With HSE06, we obtain for Ca6IrO in P-31m (remark: without LO-TO splitting) an ω_max(Γ) of 251 cm⁻¹.

With SevenNet-l3i5 (machine-learned potential), we obtain for Ca₂CdH₆ in I4/mmm (remark: doubtful: it relaxed to a cell whose proportions differ from the given one's by over 8%; without LO-TO splitting) an ω_max(Γ) of 1577 cm⁻¹.

With PBEsol, we obtain for CsAcTe2 in P63/mmc (remark: without LO-TO splitting) an ω_max(Γ) of 132 cm⁻¹.

Calculations on SrAu₄In₂ in I4/mmm with PET-MAD-S 1.6 (machine-learned potential) (remark: without LO-TO splitting) yield an ω_max(Γ) of 193 cm⁻¹.